Simulation summary

Compound, Space group, Case, Method, Remark, Surface energy γ [J m⁻²]
HfZr2TiN4, P4mm, "(110) surface, 9.0 Å film", PET-OMat-S (machine-learned potential), -, 1.1
AlPtLu, Pnma, "(100) facet, 10.0 Å film", rMS-RPBEl, doubtful: it includes the strain energy of another functional's geometry, 1.5
Al2Ru, Fddd, "(010) facet, 12.0 Å film", MACE-MPA-0 (machine-learned potential), -, 2.0
Cu4Au2Pt3, C2/m, "(100) facet, 8.0 Å film", PET-OMat-S (machine-learned potential), -, 1.5